Calculated properties

Calculations on cubic ZnMoO4 (zinc molybdenum oxide) (space group Fd-3m, no. 227) with a learned potential, Reuss's bound at 300 K, on a structure that the potential relaxed and DFT didn't yield a Reuss-averaged bulk modulus BR at room temperature (ML potential) of 130.4 GPa.